First-principles data

Fe7Ru in P-6m2, at 16 GPa / rev-vdW-DF2 / volume: 10 A^3/atom
zinc-blende Sn₀.₅Ge₀.₅ / DFT-LDA / volume: 28 A^3/atom
HfSnS2Se2 in P3m1, at 4 GPa / MACE-MPA-0+D3(BJ) (machine-learned potential) / volume: 22 A^3/atom
Ba2BiTaO6 in P21/c / r2SCAN meta-GGA (remark: doubtful) / volume: 16 A^3/atom